Relaxed structures from a DFT study of a neutral Pb atom on Si's site in clean Si(001)-2×1, strained by −3.0% in its plane

They can include metastable forms and reference structures, such as a clean host or a free molecule. Learned potentials proposed many of the starting structures, and made any amorphous part.

A slab (H32PbSi223), relaxed in r2SCAN+rVV10 with the first 64 atoms held:
256
Lattice="14.9135 0 0 0 14.9135 0 0 0 32.5" pbc="T T F"
H 1.111 1.864 6
H 2.618 1.864 6
H 4.839 1.864 6
H 6.346 1.864 6
H 8.568 1.864 6
H 10.074 1.864 6
H 12.296 1.864 6
H 13.803 1.864 6
H 1.111 5.593 6
H 2.618 5.593 6
H 4.839 5.593 6
H 6.346 5.593 6
H 8.568 5.593 6
H 10.074 5.593 6
H 12.296 5.593 6
H 13.803 5.593 6
H 1.111 9.321 6
H 2.618 9.321 6
H 4.839 9.321 6
H 6.346 9.321 6
H 8.568 9.321 6
H 10.074 9.321 6
H 12.296 9.321 6
H 13.803 9.321 6
H 1.111 13.049 6
H 2.618 13.049 6
H 4.839 13.049 6
H 6.346 13.049 6
H 8.568 13.049 6
H 10.074 13.049 6
H 12.296 13.049 6
H 13.803 13.049 6
Si 0 1.864 6.993
Si 3.728 1.864 6.993
Si 7.457 1.864 6.993
Si 11.185 1.864 6.993
Si 0 5.593 6.993
Si 3.728 5.593 6.993
Si 7.457 5.593 6.993
Si 11.185 5.593 6.993
Si 0 9.321 6.993
Si 3.728 9.321 6.993
Si 7.457 9.321 6.993
Si 11.185 9.321 6.993
Si 0 13.049 6.993
Si 3.728 13.049 6.993
Si 7.457 13.049 6.993
Si 11.185 13.049 6.993
Si 0 0 8.38
Si 3.728 0 8.38
Si 7.457 0 8.38
Si 11.185 0 8.38
Si 0 3.728 8.38
Si 3.728 3.728 8.38
Si 7.457 3.728 8.38
Si 11.185 3.728 8.38
Si 0 7.457 8.38
Si 3.728 7.457 8.38
Si 7.457 7.457 8.38
Si 11.185 7.457 8.38
Si 0 11.185 8.38
Si 3.728 11.185 8.38
Si 7.457 11.185 8.38
Si 11.185 11.185 8.38
Si 1.863 0 9.758
Si 5.593 0 9.773
Si 9.321 0 9.764
Si 13.049 0 9.773
Si 1.864 3.727 9.764
Si 5.593 3.727 9.772
Si 9.321 3.728 9.765
Si 13.05 3.728 9.773
Si 1.864 7.457 9.762
Si 5.592 7.457 9.772
Si 9.321 7.457 9.764
Si 13.049 7.457 9.772
Si 1.864 11.186 9.764
Si 5.593 11.186 9.772
Si 9.321 11.186 9.765
Si 13.05 11.186 9.772
Si 1.863 1.859 11.145
Si 9.321 1.863 11.15
Si 1.865 5.593 11.147
Si 9.321 5.593 11.15
Si 1.864 9.32 11.147
Si 9.321 9.321 11.15
Si 1.863 13.054 11.145
Si 5.594 1.864 11.166
Si 13.049 1.864 11.166
Si 5.592 5.592 11.163
Si 13.049 5.592 11.164
Si 5.592 9.321 11.164
Si 13.049 9.321 11.164
Si 5.594 13.05 11.166
Si 13.049 13.05 11.166
Si 9.321 13.051 11.15
Si 0.011 1.858 12.544
Si 3.716 1.857 12.542
Si 7.467 1.862 12.548
Si 11.176 1.864 12.549
Si 0.01 5.594 12.543
Si 3.719 5.593 12.544
Si 7.465 5.592 12.545
Si 11.177 5.593 12.546
Si 0.01 9.319 12.544
Si 3.719 9.322 12.544
Si 7.465 9.321 12.546
Si 11.177 9.322 12.546
Si 0.011 13.054 12.544
Si 3.717 13.057 12.541
Si 7.467 13.05 12.548
Si 11.176 13.05 12.549
Si 0.019 -0.001 13.943
Si 3.722 0 13.942
Si 7.478 -0.001 13.942
Si 11.177 0 13.941
Si 0.018 3.725 13.926
Si 3.7 3.722 13.925
Si 7.468 3.728 13.936
Si 11.165 3.729 13.937
Si 0.018 7.456 13.936
Si 3.716 7.457 13.934
Si 7.472 7.456 13.935
Si 11.177 7.457 13.935
Si 0.018 11.187 13.926
Si 3.7 11.193 13.924
Si 7.468 11.184 13.936
Si 11.165 11.185 13.937
Si 5.603 0 15.309
Si 13.053 0 15.308
Si 5.576 3.713 15.279
Si 13.055 3.722 15.283
Si 5.594 7.457 15.296
Si 9.325 7.457 15.35
Si 13.054 7.457 15.299
Si 5.576 11.201 15.279
Si 13.055 11.191 15.283
Si 1.872 0 15.359
Si 9.329 0 15.36
Si 1.858 3.729 15.354
Si 9.315 3.733 15.359
Si 1.868 7.457 15.354
Si 1.858 11.185 15.354
Si 9.315 11.181 15.359
Si 5.6 1.868 16.685
Si 13.056 1.872 16.679
Si 5.57 5.573 16.65
Si 13.059 5.58 16.663
Si 5.57 9.341 16.65
Si 13.059 9.334 16.663
Si 5.6 13.045 16.685
Si 13.056 13.041 16.679
Si 1.869 1.867 16.757
Si 9.326 1.868 16.759
Si 1.86 5.594 16.757
Si 9.318 5.601 16.759
Si 1.86 9.32 16.756
Si 9.318 9.313 16.759
Si 1.869 13.047 16.757
Si 9.326 13.045 16.759
Si 3.773 1.869 18.11
Si 7.428 1.869 18.117
Si 11.231 1.881 18.107
Si 14.881 1.865 18.11
Si 3.763 5.591 18.107
Si 7.388 5.569 18.074
Si 11.238 5.577 18.091
Si 14.871 5.596 18.111
Si 3.763 9.322 18.106
Si 7.388 9.345 18.074
Si 11.238 9.336 18.091
Si 14.871 9.319 18.111
Si 3.772 13.043 18.11
Si 7.428 13.045 18.117
Si 11.231 13.031 18.107
Si 14.881 13.05 18.11
Si 7.161 7.457 19.382
Si 11.351 7.456 19.43
Si 3.779 0 19.49
Si 7.398 0 19.505
Si 11.258 0 19.466
Si 14.847 0.001 19.502
Si 3.813 3.734 19.505
Si 7.426 3.739 19.508
Si 11.269 3.74 19.518
Si 14.879 3.731 19.498
Si 3.728 7.457 19.498
Si 14.827 7.457 19.51
Si 3.814 11.179 19.505
Si 7.426 11.175 19.508
Si 11.269 11.173 19.518
Si 14.879 11.184 19.498
Si 9.35 -0.001 20.742
Si 1.859 0 20.773
Si 1.889 3.728 20.775
Si 9.346 3.708 20.796
Si 1.823 7.457 20.777
Si 1.889 11.186 20.775
Si 9.346 11.204 20.796
Pb 9.22 7.456 20.853
Si 5.576 0 20.99
Si 13.032 0 20.991
Si 5.627 3.729 21.002
Si 13.086 3.73 21.005
Si 5.498 7.456 21.013
Si 13.039 7.457 21.025
Si 5.627 11.184 21.002
Si 13.087 11.184 21.006
Si 9.354 1.828 22.117
Si 1.877 1.864 22.144
Si 1.858 5.592 22.143
Si 1.858 9.322 22.143
Si 1.878 13.051 22.145
Si 9.354 13.084 22.116
Si 5.607 1.862 22.417
Si 13.054 1.861 22.422
Si 9.308 5.382 22.389
Si 5.59 5.589 22.439
Si 13.037 5.585 22.447
Si 5.591 9.324 22.44
Si 13.038 9.33 22.448
Si 9.31 9.529 22.39
Si 5.607 13.052 22.417
Si 13.055 13.053 22.421
Si 0.104 1.743 23.702
Si 7.592 1.752 23.653
Si 3.649 1.983 23.706
Si 11.1 1.995 23.709
Si 3.623 5.473 23.709
Si 0.095 5.708 23.713
Si 0.095 9.204 23.713
Si 3.623 9.441 23.709
Si 3.65 12.932 23.707
Si 11.1 12.923 23.708
Si 0.104 13.17 23.703
Si 7.592 13.16 23.653
Si 11.142 5.444 23.84
Si 11.143 9.473 23.842
Si 7.463 5.688 23.871
Si 7.464 9.224 23.871
Si 10.202 0.002 24.429
Si 2.746 0.001 24.451
Si 1 3.725 24.455
Si 8.438 3.733 24.511
Si 2.726 7.457 24.457
Si 10.225 7.459 24.507
Si 1 11.187 24.455
Si 8.438 11.179 24.511
Si 0.547 0 25.241
Si 8.003 -0.001 25.209
Si 3.199 3.725 25.245
Si 0.529 7.456 25.248
Si 3.199 11.189 25.245
Si 10.664 3.667 25.347
Si 8.025 7.456 25.306
Si 10.665 11.251 25.347

A slab (H32PbSi223), relaxed in r2SCAN+rVV10 with the first 64 atoms held:
256
Lattice="14.9135 0 0 0 14.9135 0 0 0 32.5" pbc="T T F"
H 1.111 1.864 6
H 2.618 1.864 6
H 4.839 1.864 6
H 6.346 1.864 6
H 8.568 1.864 6
H 10.074 1.864 6
H 12.296 1.864 6
H 13.803 1.864 6
H 1.111 5.593 6
H 2.618 5.593 6
H 4.839 5.593 6
H 6.346 5.593 6
H 8.568 5.593 6
H 10.074 5.593 6
H 12.296 5.593 6
H 13.803 5.593 6
H 1.111 9.321 6
H 2.618 9.321 6
H 4.839 9.321 6
H 6.346 9.321 6
H 8.568 9.321 6
H 10.074 9.321 6
H 12.296 9.321 6
H 13.803 9.321 6
H 1.111 13.049 6
H 2.618 13.049 6
H 4.839 13.049 6
H 6.346 13.049 6
H 8.568 13.049 6
H 10.074 13.049 6
H 12.296 13.049 6
H 13.803 13.049 6
Si 0 1.864 6.993
Si 3.728 1.864 6.993
Si 7.457 1.864 6.993
Si 11.185 1.864 6.993
Si 0 5.593 6.993
Si 3.728 5.593 6.993
Si 7.457 5.593 6.993
Si 11.185 5.593 6.993
Si 0 9.321 6.993
Si 3.728 9.321 6.993
Si 7.457 9.321 6.993
Si 11.185 9.321 6.993
Si 0 13.049 6.993
Si 3.728 13.049 6.993
Si 7.457 13.049 6.993
Si 11.185 13.049 6.993
Si 0 0 8.38
Si 3.728 0 8.38
Si 7.457 0 8.38
Si 11.185 0 8.38
Si 0 3.728 8.38
Si 3.728 3.728 8.38
Si 7.457 3.728 8.38
Si 11.185 3.728 8.38
Si 0 7.457 8.38
Si 3.728 7.457 8.38
Si 7.457 7.457 8.38
Si 11.185 7.457 8.38
Si 0 11.185 8.38
Si 3.728 11.185 8.38
Si 7.457 11.185 8.38
Si 11.185 11.185 8.38
Si 9.32 -0.001 9.765
Si 1.863 3.728 9.765
Si 5.592 3.727 9.773
Si 9.321 3.727 9.765
Si 13.05 3.728 9.772
Si 1.864 7.457 9.764
Si 5.593 7.458 9.772
Si 9.321 7.458 9.765
Si 13.05 7.457 9.772
Si 1.862 11.191 9.761
Si 5.593 11.186 9.773
Si 9.32 11.187 9.765
Si 13.051 11.191 9.769
Si 1.862 14.908 9.762
Si 5.593 14.912 9.773
Si 13.052 14.908 9.769
Si 1.855 1.857 11.141
Si 9.323 5.593 11.15
Si 1.855 9.329 11.141
Si 5.593 1.862 11.164
Si 9.321 1.862 11.151
Si 13.058 1.857 11.155
Si 1.863 5.593 11.15
Si 5.59 5.593 11.164
Si 13.052 5.593 11.164
Si 5.593 9.323 11.164
Si 9.321 9.323 11.151
Si 13.059 9.328 11.155
Si 1.865 13.049 11.155
Si 5.593 13.049 11.168
Si 9.32 13.049 11.155
Si 13.049 13.049 11.17
Si 3.708 1.849 12.53
Si 11.189 1.849 12.531
Si 0.009 1.862 12.55
Si 7.464 1.864 12.55
Si 3.718 5.594 12.547
Si 7.464 5.592 12.543
Si 11.179 5.593 12.546
Si 0.009 9.322 12.55
Si 3.708 9.337 12.53
Si 7.465 9.322 12.55
Si 11.19 9.337 12.53
Si 0.009 5.592 12.551
Si 0.009 13.049 12.552
Si 3.722 13.049 12.555
Si 7.464 13.049 12.554
Si 11.175 13.05 12.554
Si 0.01 -0.001 13.943
Si 3.71 0 13.944
Si 7.465 0.001 13.944
Si 11.166 0.001 13.944
Si 0.02 3.726 13.942
Si 3.699 3.709 13.911
Si 7.475 3.731 13.937
Si 11.196 3.709 13.911
Si 0.011 7.457 13.941
Si 3.69 7.479 13.912
Si 7.466 7.454 13.936
Si 11.187 7.478 13.912
Si 0.019 11.185 13.944
Si 3.72 11.185 13.944
Si 7.474 11.183 13.945
Si 11.176 11.185 13.943
Si 5.588 0.002 15.311
Si 5.571 3.7 15.266
Si 9.353 3.7 15.319
Si 13.055 3.727 15.304
Si 5.562 7.489 15.266
Si 9.342 7.486 15.32
Si 13.046 7.457 15.304
Si 5.598 11.183 15.314
Si 13.055 11.186 15.308
Si 13.045 14.912 15.308
Si 9.313 0.003 15.363
Si 1.871 3.727 15.359
Si 1.86 7.456 15.36
Si 1.871 11.185 15.362
Si 9.325 11.183 15.363
Si 1.859 14.912 15.362
Si 5.425 5.595 16.558
Si 9.486 5.593 16.633
Si 5.587 1.868 16.693
Si 13.05 1.864 16.686
Si 13.074 5.592 16.688
Si 5.592 9.318 16.698
Si 13.052 9.321 16.686
Si 5.594 13.05 16.694
Si 13.049 13.049 16.692
Si 1.863 1.864 16.761
Si 9.318 1.868 16.767
Si 1.847 5.591 16.767
Si 1.865 9.319 16.762
Si 9.321 9.318 16.768
Si 1.865 13.048 16.766
Si 9.32 13.049 16.764
Si 7.413 1.833 18.122
Si 3.762 1.859 18.12
Si 11.223 1.858 18.112
Si 14.875 1.865 18.115
Si 3.734 5.595 18.12
Pb 7.42 5.597 18.137
Si 11.262 5.594 18.115
Si 14.879 5.588 18.124
Si 3.764 9.321 18.121
Si 11.225 9.322 18.113
Si 14.878 9.321 18.116
Si 7.42 9.361 18.129
Si 7.421 13.049 18.124
Si 14.877 13.045 18.12
Si 3.767 13.051 18.122
Si 11.22 13.051 18.118
Si 3.808 0 19.519
Si 11.261 0.001 19.512
Si 14.877 0.001 19.504
Si 3.77 3.724 19.506
Si 11.215 3.723 19.498
Si 14.832 3.722 19.516
Si 3.819 7.46 19.516
Si 11.266 7.462 19.508
Si 14.883 7.457 19.506
Si 3.764 11.186 19.51
Si 7.373 11.206 19.525
Si 11.216 11.183 19.504
Si 14.832 11.18 19.514
Si 7.416 14.9 19.511
Si 7.366 3.553 19.662
Si 7.43 7.639 19.666
Si 1.883 0.003 20.79
Si 9.339 0.016 20.79
Si 1.846 3.725 20.788
Si 9.327 3.702 20.832
Si 1.893 7.46 20.789
Si 9.388 7.502 20.85
Si 1.842 11.184 20.79
Si 9.301 11.186 20.796
Si 5.62 0.001 21.019
Si 13.077 -0.001 21.002
Si 13.009 3.72 21.004
Si 13.081 7.454 21.003
Si 5.554 11.185 21.021
Si 13.012 11.178 21.004
Si 5.522 3.695 21.069
Si 5.593 7.489 21.068
Si 9.312 13.062 22.144
Si 1.87 1.864 22.166
Si 9.353 1.852 22.209
Si 1.867 5.593 22.153
Si 9.316 5.597 22.158
Si 1.874 9.323 22.165
Si 9.357 9.359 22.227
Si 1.855 13.05 22.156
Si 13.042 1.856 22.437
Si 13.045 5.587 22.425
Si 13.049 9.316 22.436
Si 13.037 13.045 22.422
Si 5.582 13.051 22.447
Si 5.57 1.838 22.488
Si 5.593 5.591 22.454
Si 5.571 9.345 22.487
Si 0.09 1.983 23.716
Si 7.553 1.982 23.746
Si 0.091 5.473 23.709
Si 7.558 5.482 23.73
Si 3.626 5.701 23.728
Si 11.088 5.683 23.714
Si 0.095 9.441 23.718
Si 0.077 12.931 23.71
Si 7.553 12.938 23.717
Si 11.075 13.146 23.699
Si 3.614 13.159 23.73
Si 3.615 1.718 23.766
Si 11.116 1.705 23.774
Si 3.617 9.211 23.765
Si 11.135 9.191 23.792
Si 7.549 9.458 23.755
Si 8.461 -0.001 24.485
Si 2.721 3.717 24.48
Si 10.206 3.696 24.485
Si 0.984 7.455 24.47
Si 8.453 7.469 24.48
Si 2.696 11.187 24.492
Si 10.202 11.162 24.49
Si 0.972 14.908 24.473
Si 0.518 3.731 25.253
Si 8.003 3.736 25.268
Si 3.177 7.441 25.272
Si 10.652 7.416 25.269
Si 0.492 11.192 25.259
Si 7.995 11.21 25.281
Si 3.159 14.886 25.288
Si 10.661 14.858 25.288

A slab (H32PbSi223), relaxed in r2SCAN+rVV10 with the first 64 atoms held:
256
Lattice="14.9135 0 0 0 14.9135 0 0 0 32.5" pbc="T T F"
H 1.111 1.864 6
H 2.618 1.864 6
H 4.839 1.864 6
H 6.346 1.864 6
H 8.568 1.864 6
H 10.074 1.864 6
H 12.296 1.864 6
H 13.803 1.864 6
H 1.111 5.593 6
H 2.618 5.593 6
H 4.839 5.593 6
H 6.346 5.593 6
H 8.568 5.593 6
H 10.074 5.593 6
H 12.296 5.593 6
H 13.803 5.593 6
H 1.111 9.321 6
H 2.618 9.321 6
H 4.839 9.321 6
H 6.346 9.321 6
H 8.568 9.321 6
H 10.074 9.321 6
H 12.296 9.321 6
H 13.803 9.321 6
H 1.111 13.049 6
H 2.618 13.049 6
H 4.839 13.049 6
H 6.346 13.049 6
H 8.568 13.049 6
H 10.074 13.049 6
H 12.296 13.049 6
H 13.803 13.049 6
Si 0 1.864 6.993
Si 3.728 1.864 6.993
Si 7.457 1.864 6.993
Si 11.185 1.864 6.993
Si 0 5.593 6.993
Si 3.728 5.593 6.993
Si 7.457 5.593 6.993
Si 11.185 5.593 6.993
Si 0 9.321 6.993
Si 3.728 9.321 6.993
Si 7.457 9.321 6.993
Si 11.185 9.321 6.993
Si 0 13.049 6.993
Si 3.728 13.049 6.993
Si 7.457 13.049 6.993
Si 11.185 13.049 6.993
Si 0 0 8.38
Si 3.728 0 8.38
Si 7.457 0 8.38
Si 11.185 0 8.38
Si 0 3.728 8.38
Si 3.728 3.728 8.38
Si 7.457 3.728 8.38
Si 11.185 3.728 8.38
Si 0 7.457 8.38
Si 3.728 7.457 8.38
Si 7.457 7.457 8.38
Si 11.185 7.457 8.38
Si 0 11.185 8.38
Si 3.728 11.185 8.38
Si 7.457 11.185 8.38
Si 11.185 11.185 8.38
Si 5.593 -0.001 9.773
Si 1.864 3.728 9.764
Si 5.593 3.727 9.772
Si 9.321 3.727 9.765
Si 13.05 3.728 9.772
Si 1.863 7.457 9.765
Si 5.592 7.458 9.773
Si 9.321 7.458 9.765
Si 13.05 7.457 9.772
Si 1.862 11.191 9.762
Si 5.593 11.186 9.773
Si 9.32 11.187 9.766
Si 13.052 11.191 9.769
Si 1.862 14.907 9.761
Si 9.32 14.912 9.765
Si 13.051 14.908 9.769
Si 1.855 1.856 11.141
Si 9.323 5.592 11.15
Si 1.855 9.328 11.141
Si 5.593 1.862 11.165
Si 9.321 1.862 11.151
Si 13.059 1.857 11.156
Si 1.863 5.592 11.151
Si 5.59 5.592 11.163
Si 13.052 5.593 11.164
Si 5.593 9.323 11.165
Si 9.32 9.323 11.151
Si 13.058 9.328 11.155
Si 1.865 13.05 11.156
Si 5.593 13.049 11.168
Si 9.32 13.049 11.155
Si 13.049 13.049 11.169
Si 3.708 1.849 12.53
Si 11.189 1.849 12.531
Si 0.009 1.862 12.55
Si 7.465 1.863 12.55
Si 3.719 5.592 12.547
Si 7.464 5.592 12.543
Si 11.18 5.593 12.546
Si 0.009 9.323 12.55
Si 3.708 9.337 12.531
Si 11.189 9.337 12.53
Si 0.009 5.592 12.551
Si 7.465 9.321 12.55
Si 0.008 13.049 12.552
Si 7.464 13.049 12.554
Si 11.176 13.05 12.554
Si 3.722 13.05 12.555
Si 0.019 -0.001 13.944
Si 3.72 0.001 13.944
Si 7.474 0.001 13.945
Si 11.176 0.001 13.943
Si 0.011 3.727 13.941
Si 3.691 3.707 13.912
Si 7.466 3.73 13.936
Si 11.187 3.709 13.912
Si 0.02 7.458 13.942
Si 3.699 7.477 13.911
Si 7.475 7.453 13.937
Si 11.196 7.478 13.911
Si 0.01 11.186 13.943
Si 3.71 11.185 13.944
Si 7.465 11.183 13.944
Si 11.166 11.185 13.944
Si 5.599 0.002 15.314
Si 13.055 -0.001 15.308
Si 5.563 3.696 15.266
Si 9.342 3.699 15.319
Si 13.047 3.727 15.304
Si 5.571 7.485 15.266
Si 9.353 7.485 15.319
Si 13.055 7.458 15.304
Si 5.588 11.183 15.311
Si 13.045 11.187 15.308
Si 1.871 0 15.362
Si 9.325 0.002 15.363
Si 1.86 3.73 15.36
Si 1.871 7.458 15.359
Si 1.859 11.187 15.362
Si 9.313 11.183 15.363
Si 5.424 5.59 16.558
Si 9.486 5.592 16.633
Si 5.592 1.867 16.698
Si 13.052 1.864 16.686
Si 13.074 5.592 16.688
Si 5.587 9.317 16.693
Si 13.05 9.321 16.686
Si 5.594 13.049 16.694
Si 13.049 13.05 16.692
Si 1.865 1.866 16.762
Si 9.32 1.867 16.768
Si 1.847 5.595 16.767
Si 1.863 9.321 16.761
Si 9.318 9.317 16.767
Si 9.319 13.049 16.764
Si 1.865 13.051 16.766
Si 7.42 1.825 18.129
Si 3.764 1.864 18.121
Si 11.225 1.862 18.113
Si 14.878 1.865 18.116
Si 3.733 5.59 18.12
Pb 7.419 5.589 18.138
Si 11.262 5.59 18.114
Si 14.879 5.599 18.124
Si 3.762 9.326 18.12
Si 11.222 9.326 18.113
Si 14.875 9.321 18.115
Si 7.414 9.353 18.122
Si 3.767 13.047 18.122
Si 11.22 13.047 18.118
Si 7.421 13.051 18.124
Si 14.877 13.055 18.12
Si 3.764 0 19.51
Si 11.216 0 19.504
Si 14.832 0.006 19.514
Si 3.819 3.725 19.516
Si 11.266 3.722 19.507
Si 14.883 3.729 19.506
Si 3.769 7.461 19.507
Si 11.214 7.46 19.497
Si 14.832 7.464 19.516
Si 3.808 11.185 19.519
Si 7.416 11.2 19.511
Si 11.261 11.184 19.512
Si 14.877 11.185 19.504
Si 7.373 14.893 19.525
Si 7.431 3.547 19.666
Si 7.365 7.633 19.663
Si 1.842 0.003 20.79
Si 1.893 3.726 20.789
Si 9.388 3.682 20.85
Si 1.846 7.461 20.788
Si 9.326 7.48 20.832
Si 1.883 11.184 20.79
Si 9.339 11.167 20.79
Si 9.301 14.909 20.796
Si 5.554 0 21.021
Si 13.012 0.006 21.003
Si 13.082 3.731 21.003
Si 13.009 7.465 21.004
Si 5.62 11.186 21.019
Si 13.077 11.187 21.002
Si 5.594 3.697 21.068
Si 5.521 7.491 21.069
Si 9.312 13.034 22.146
Si 9.357 1.823 22.225
Si 1.873 1.864 22.166
Si 1.866 5.594 22.152
Si 9.316 5.585 22.16
Si 1.87 9.323 22.167
Si 9.352 9.331 22.208
Si 1.855 13.05 22.155
Si 13.049 1.869 22.436
Si 13.045 5.598 22.425
Si 13.042 9.329 22.437
Si 5.582 13.049 22.447
Si 13.037 13.053 22.422
Si 5.57 1.841 22.487
Si 5.593 5.595 22.454
Si 5.57 9.349 22.489
Si 0.093 1.742 23.718
Si 3.625 5.487 23.728
Si 11.088 5.504 23.716
Si 0.091 5.709 23.709
Si 7.557 5.706 23.732
Si 0.089 9.199 23.717
Si 7.553 9.206 23.744
Si 3.614 12.941 23.73
Si 11.075 12.954 23.7
Si 0.078 13.165 23.709
Si 7.552 13.164 23.72
Si 7.549 1.73 23.753
Si 3.617 1.976 23.766
Si 11.134 1.995 23.791
Si 3.614 9.47 23.767
Si 11.115 9.482 23.773
Si 2.696 0 24.492
Si 10.202 0.025 24.49
Si 0.984 3.727 24.471
Si 8.453 3.719 24.48
Si 2.722 7.471 24.48
Si 10.206 7.491 24.485
Si 0.972 11.187 24.474
Si 8.461 11.189 24.486
Si 3.177 3.746 25.272
Si 10.652 3.77 25.269
Si 0.518 7.452 25.253
Si 8.003 7.454 25.269
Si 3.158 11.215 25.288
Si 10.661 11.241 25.288
Si 0.493 14.904 25.258
Si 7.995 14.894 25.281
